{"compound": "rhombohedral Sn2MgCaLi4", "space_group": "R-3m", "method": "vdW-DF-cx", "formation energy [eV per atom]": -0.4}
{"compound": "orthorhombic ordered W0.25Mo0.75Te2", "space_group": "Pmm2", "method": "LAK", "remark": "doubtful: it includes the strain energy of another functional's geometry", "formation energy [eV per atom]": -0.1}
{"compound": "trigonal ReSeTe", "space_group": "P3m1", "method": "PBE+D3(BJ)", "formation energy [eV per atom]": 0.1}
{"compound": "trigonal Sc2GaN3", "space_group": "P3m1", "method": "MACE-MPA-0 (machine-learned potential)", "formation energy [eV per atom]": -1.3}